Calculated properties

CuF₈Mn₂Na (space group P1̄) was studied in r²SCAN, where its formation energy equals -2.7 eV/atom. AlBCaO₄ (space group I4̄) was studied in r²SCAN, where its formation energy equals -3.0 eV/atom.